DFT results

monoclinic gallium oxide, tantalum at an interstitial site (Ta_i) by DD-RSH-CAM (remark: this charge state isn't settled) => Ta–O nearest-neighbour bond length for charge +5 1.96 Å, Ta–O nearest-neighbour bond length for charge +3 1.88 Å